Task: estimate the PBEsol result for the open step along [112̄] on the N-terminated (111) surface of cubic TiN (titanium nitride) in Fm3̄m, cubic (unreconstructed, one layer high, from the vicinal (375) surface with terraces 7.4 Å wide, lowest-energy edge termination in PBEsol at midway chemical potentials, whose least coordinated atom is N with 3 neighbours, with 1 fewer N atom per period than the crystal and its terraces would have, for the Ti atom with 5 neighbours within 2.53 Å).
Answer: atomic shift from the bulk-truncated position perpendicular to the vicinal plane (positive toward the vacuum) -0.07 Å, average bond length change relative to bulk -3.7 % and εd − EF (occupied states only) -3.71 eV

Q: What does r2SCAN give for a (0001)-oriented surface of rhombohedral Al₂O₃ (alumina) in R3̄c, rhombohedral (corundum structure, 17.3 Å thick slab, Al-terminated on both sides, relaxed (1×1) surface cell, cleaved between atomic planes 0.48 Å apart, Al atom 1.02 Å below the topmost atom)?
A: The atomic displacement along the outward surface normal from the bulk-truncated position is -0.03 Å, the lateral displacement relative to the bulk-terminated position is 0.00 Å, the Bader effective charge Q is 2.51 e and the closest Al-O contact is 1.802 Å.